Calculated properties

Task: estimate the HSE06 on r2SCAN geometries result for the 36 Zn atoms in amorphous indium gallium zinc oxide with an atomic ratio of In:Ga:Zn = 1:1:2 (melt-quench model no. 8, without defects) (remark: such values missed their lab check; a learned potential made the glass).
Answer: mean abs(C_Q) of Zn-67 over all sites 22.3 MHz, mean absolute ⁶⁷Zn quadrupolar coupling constant C_Q over the 29 sites coordinated by 4 O atoms 22.2 MHz and mean absolute ⁶⁷Zn quadrupolar coupling constant C_Q over the 7 sites coordinated by 5 O atoms 22.7 MHz